monoclinic Sc4SnO8 in #12; DFT (LDA); mean electron effective mass 1.37 electron masses
orthorhombic Mg5CdO6 in #38; TPSS (remark: doubtful: it includes the strain energy of another functional's geometry); formation energy -2.41 eV per atom
rhombohedral HgIn4As4S in #160; DFT-HSE06; calculated smallest direct gap 0.320 eV
rhombohedral ordered In0.8Al0.2P0.2As0.8 in #160, -3% uniaxial strain along [11-20], other dimensions held; DFT-HSE06; calculated smallest direct gap 0.946 eV; energy relative to the unstrained cell 8.999 meV/atom; uniaxial stress, positive in tension -3.668 GPa
BeHg2STe2 in P3m1; DFT-HSE06; mean electron effective mass 0.06 electron masses
PdSeO3 in P21/m, -0.8% biaxial strain in the (001) plane; AK13; calculated smallest direct gap 1.652 eV
Mg5Sn3Se8 in R-3m; PET-OMat-S (machine-learned potential); bulk modulus 53 GPa
trigonal In4N2PSb in #156, -3% biaxial strain in the (0001) plane; CHGNet 0.3.0 (machine-learned potential) (remark: doubtful: it relaxed to a cell whose proportions differ from the given one's by over 8%); energy relative to the unstrained cell 6.658 meV/atom; mean in-plane stress, positive in tension -1.756 GPa